formula	symmetry	case	functional	result
hexagonal MgCuSb	P6₃/mmc, hexagonal	-	DFT (r2SCAN)	density 5.691 g/cm^3; ⟨dNN⟩ 2.714 Å; lattice parameter a 4.341 Å; c lattice constant 7.495 Å; mean bond length between the Mg site and its 12 nearest neighbours 3.129 Å
Co4RuNiAl2	Cmmm	-	DFT (PBEsol)	density 8.260 g/cm^3; ⟨dNN⟩ 2.500 Å; lattice parameter a 5.072 Å; b-axis lattice constant 7.041 Å; c lattice constant 5.060 Å; mean bond length between the Ru site and its 12 nearest neighbours 2.526 Å
tetragonal Fe₆InSb	P4/mmm, tetragonal	-	DFT (r2SCAN)	density 8.450 g/cm^3; ⟨dNN⟩ 2.708 Å; lattice parameter a 3.830 Å; c lattice constant 7.658 Å; mean bond length between the Fe site and its 12 nearest neighbours 2.708 Å
trigonal HfPd₂O₆	P-31m, trigonal	-	hybrid DFT (HSE06)	density 8.179 g/cm^3; ⟨dNN⟩ 1.986 Å; lattice parameter a 5.048 Å; c lattice constant 4.482 Å; mean bond length between the Hf site and its 6 nearest neighbours 2.089 Å
ZnNi5	P-62m	-	DFT (r2SCAN)	density 9.154 g/cm^3; ⟨dNN⟩ 2.465 Å; lattice parameter a 4.303 Å; c lattice constant 4.060 Å; minimum distance from Ni to any other atom 2.451 Å
TaMoSi2C4	P3m1	-	DFT (r2SCAN)	density 6.608 g/cm^3; ⟨dNN⟩ 1.946 Å; lattice parameter a 3.162 Å; c lattice constant 11.06 Å; mean bond length between the Ta site and its 4 nearest neighbours 2.062 Å
tetragonal Pd₂CuIn₂	I4/mmm, tetragonal	-	DFT (PBEsol)	density 10.19 g/cm^3; ⟨dNN⟩ 2.714 Å; lattice parameter a 3.394 Å; c lattice constant 14.32 Å; mean bond length between the Pd site and its 12 nearest neighbours 2.901 Å
trigonal Mg₄Sn₂S₃Te₃	P3m1, trigonal	-	DFT (r2SCAN)	density 4.696 g/cm^3; ⟨dNN⟩ 2.811 Å; lattice parameter a 4.040 Å; c lattice constant 20.36 Å; d_avg (Mg site to first-shell neighbours) 2.790 Å
monoclinic Pt₂S₂SeTe	Cm, monoclinic	-	r2SCAN+rVV10	density 8.957 g/cm^3; ⟨dNN⟩ 2.484 Å; lattice parameter a 12.01 Å; b-axis lattice constant 3.740 Å; c lattice constant 6.461 Å; β angle of the conventional unit cell 122.4 °
tetragonal PdInSb₄	P4/mmm, tetragonal	-	DFT (r2SCAN)	density 7.076 g/cm^3; ⟨dNN⟩ 2.908 Å; lattice parameter a 4.570 Å; c lattice constant 7.958 Å; mean bond length between the In site and its 8 nearest neighbours 3.233 Å
hexagonal ordered ReSe₁.₅Te₀.₅	P-6m2, hexagonal	-	rev-vdW-DF2	density 9.411 g/cm^3; ⟨dNN⟩ 2.576 Å; lattice parameter a 3.414 Å; c lattice constant 25.77 Å; mean bond length between the Re site and its 6 nearest neighbours 2.576 Å
orthorhombic ScTi₂In₃	Cmmm, orthorhombic	-	DFT (r2SCAN)	density 6.691 g/cm^3; ⟨dNN⟩ 2.986 Å; lattice parameter a 4.313 Å; b-axis lattice constant 12.94 Å; c lattice constant 4.315 Å; mean bond length between the Ti site and its 12 nearest neighbours 3.039 Å
trigonal CdTiSeO₆	P-31c, trigonal	-	DFT (r2SCAN)	density 5.339 g/cm^3; ⟨dNN⟩ 1.879 Å; lattice parameter a 5.015 Å; c lattice constant 9.573 Å; mean bond length between the Se site and its 6 nearest neighbours 1.803 Å
orthorhombic La₂Li₂HfZrPt₄	C222, orthorhombic	-	DFT (r2SCAN)	density 10.61 g/cm^3; ⟨dNN⟩ 2.774 Å; lattice parameter a 5.813 Å; b-axis lattice constant 12.46 Å; c lattice constant 5.797 Å; mean bond length between the Li site and its 4 nearest neighbours 2.672 Å
Nb2Ti3Cu4	P-3m1	-	DFT (r2SCAN)	density 7.212 g/cm^3; ⟨dNN⟩ 2.574 Å; lattice parameter a 4.386 Å; c lattice constant 8.065 Å; mean bond length between the Cu site and its 8 nearest neighbours 2.662 Å
Pd5Ag2S	I4mm	-	DFT (PBEsol)	density 10.49 g/cm^3; ⟨dNN⟩ 2.373 Å; lattice parameter a 6.764 Å; c lattice constant 5.398 Å; mean bond length between the S site and its 9 nearest neighbours 2.685 Å
cubic perovskite SrNbO₃	-	biaxial ε∥ = +2%, (001) plane	DFT (r2SCAN)	density 5.602 g/cm^3; ⟨dNN⟩ 2.196 Å; min. O–1NN distance 1.996 Å; maximum first-shell bond length around oxygen 2.060 Å; (001) out-of-plane strain -1.161 %
orthorhombic Ba₆MgZn₂In₃	Immm, orthorhombic	-	DFT (r2SCAN)	density 4.879 g/cm^3; ⟨dNN⟩ 3.604 Å; mean bond length between the Mg site and its 8 nearest neighbours 3.738 Å
MgHf2N	C2/m	-	DFT (r2SCAN)	density 9.626 g/cm^3; ⟨dNN⟩ 2.466 Å; lattice parameter a 5.560 Å; b-axis lattice constant 3.210 Å; c lattice constant 7.862 Å; β angle of the conventional unit cell 103.6 °
tetragonal Co₅Al₄	I4/mmm, tetragonal	-	DFT (r2SCAN)	density 6.056 g/cm^3; ⟨dNN⟩ 2.449 Å; lattice parameter a 7.667 Å; c lattice constant 3.756 Å; mean bond length between the Al site and its 12 nearest neighbours 2.634 Å
monoclinic C₅H₈Se₃	C2/c, monoclinic	-	HSE06+D3	density 2.340 g/cm^3; ⟨dNN⟩ 1.275 Å; lattice parameter a 11.80 Å; b-axis lattice constant 8.128 Å; c lattice constant 9.480 Å; β angle of the conventional unit cell 107.8 °
tetragonal InYTe₂	P4/mmm, tetragonal	-	DFT (r2SCAN)	density 6.268 g/cm^3; ⟨dNN⟩ 3.337 Å; lattice parameter a 3.872 Å; c lattice constant 8.111 Å; mean bond length between the Te site and its 7 nearest neighbours 3.388 Å
Cu2HgO3	C2/m	-	DFT (r2SCAN)	density 8.758 g/cm^3; ⟨dNN⟩ 2.045 Å; lattice parameter a 17.03 Å; b-axis lattice constant 2.865 Å; c lattice constant 5.848 Å; β angle of the conventional unit cell 92.89 °
trigonal In₄As	P-3m1, trigonal	-	DFT (PBEsol)	density 7.324 g/cm^3; ⟨dNN⟩ 3.094 Å; lattice parameter a 3.336 Å; c lattice constant 12.56 Å; mean bond length between the As site and its 12 nearest neighbours 3.151 Å
orthorhombic Cs₂Li₂NiPdSe₄	Pmm2, orthorhombic	-	DFT (r2SCAN)	density 4.233 g/cm^3; ⟨dNN⟩ 2.675 Å; lattice parameter a 3.692 Å; b-axis lattice constant 8.175 Å; c lattice constant 9.887 Å; d_avg (Li site to first-shell neighbours) 3.288 Å
hexagonal MnWP₂	P6₃/mmc, hexagonal	-	DFT (PBEsol)	density 9.472 g/cm^3; ⟨dNN⟩ 2.334 Å; lattice parameter a 3.209 Å; c lattice constant 11.82 Å; mean bond length between the P site and its 6 nearest neighbours 2.372 Å
monoclinic PbAs	C2/m, monoclinic	-	r2SCAN+rVV10	density 7.815 g/cm^3; ⟨dNN⟩ 2.622 Å; lattice parameter a 16.55 Å; b-axis lattice constant 4.303 Å; c lattice constant 10.23 Å; β angle of the conventional unit cell 98.97 °
Lu3IrCo2	P-3m1	-	DFT (PBEsol)	density 13.47 g/cm^3; ⟨dNN⟩ 2.784 Å; lattice parameter a 4.596 Å; c lattice constant 11.26 Å; d_avg (Lu site to first-shell neighbours) 2.957 Å
CaMn2N3	Cmcm	-	DFT (r2SCAN)	density 4.147 g/cm^3; ⟨dNN⟩ 1.959 Å; lattice parameter a 7.262 Å; b-axis lattice constant 9.111 Å; c lattice constant 4.647 Å; mean bond length between the Ca site and its 18 nearest neighbours 3.074 Å
monoclinic La₂AgN₂O	C2/m, monoclinic	-	DFT (PBEsol)	density 7.294 g/cm^3; ⟨dNN⟩ 2.083 Å; lattice parameter a 14.24 Å; b-axis lattice constant 3.916 Å; c lattice constant 8.888 Å; β angle of the conventional unit cell 127.9 °
rhombohedral Bi₃SbTe₆	R-3m, rhombohedral	ordered R-3m structure with 17% unlike-atom pairs	r2SCAN+rVV10	density 7.273 g/cm^3; ⟨dNN⟩ 3.085 Å; lattice parameter a 4.370 Å; c lattice constant 125.4 Å
orthorhombic TaAs	Pnma, orthorhombic	-	DFT (r2SCAN)	density 11.92 g/cm^3; ⟨dNN⟩ 2.569 Å; lattice parameter a 6.260 Å; b-axis lattice constant 3.514 Å; c lattice constant 6.482 Å; mean bond length between the Ta site and its 6 nearest neighbours 2.671 Å